Calculated properties

monoclinic U₃O₇S (Pm, #6) / r2SCAN+U / calculated minimum vertical gap between the valence and conduction bands 1.23 eV / calculated band gap with SOC 0.82 eV
Ba2Sr(PO4)2 (R-3m) / r²SCAN / Bader partial charge averaged over Ba sites 1.64 e / Bader partial charge averaged over Sr sites 1.70 e / Bader partial charge averaged over P sites 3.85 e / Bader partial charge averaged over O sites -1.59 e
Mn2Al4Si5O18 (Cccm) / r2SCAN+U shifted to the HSE06 gap / refractive index n along [100] at λ = 589 nm 1.55 / b-axis refractive index at 589 nm 1.55 / n_c(589 nm) 1.53; vs measured: refractive index = 1.558 (cordierite, single crystal, at 589 nm, greatest principal value), refractive index = 1.537 (cordierite, single crystal, at 589 nm, least principal value)
LaMg2Zn3 (P6/mmm) / r²SCAN / DOS at the Fermi level 0.40 per eV per atom